DFT results

Compound; Space group; Theory; Formation energy [eV/atom]
LaIrZn; P6̄m2, hexagonal; PET-OMat-S (machine-learned potential); -0.56